DFT results

amorphous Si59H34C7 at 2.000 g/cm³
functional: r²SCAN+rVV10
remark: a learned potential made the glass; the alloy has partly unmixed
harmonic heat capacity (500 K): 1.06 J/(g K)
harmonic heat capacity (600 K): 1.11 J/(g K)

a-(Ta₂O₅)₀.₂₆₆(HfO₂)₀.₃₅₁(ZrO₂)₀.₃₅₁(Al₂O₃)₀.₀₃₂
functional: r²SCAN+rVV10
remark: a learned potential made the glass
harmonic heat capacity (100 K): 0.133 J/(g K)
harmonic heat capacity (150 K): 0.200 J/(g K)
harmonic heat capacity (200 K): 0.253 J/(g K)
harmonic heat capacity (250 K): 0.292 J/(g K)
harmonic heat capacity (300 K): 0.322 J/(g K)
harmonic heat capacity (400 K): 0.361 J/(g K)

amorphous Hf33Al25La23Ti19 oxide
functional: r²SCAN+rVV10
remark: a learned potential made the glass
harmonic heat capacity (500 K): 0.452 J/(g K)
harmonic heat capacity (600 K): 0.468 J/(g K)

a-(In₂O₃)₀.₃₃₃(ZnO)₀.₆₆₇
functional: r²SCAN+rVV10
remark: a learned potential made the glass
harmonic heat capacity (500 K): 0.468 J/(g K)
harmonic heat capacity (600 K): 0.480 J/(g K)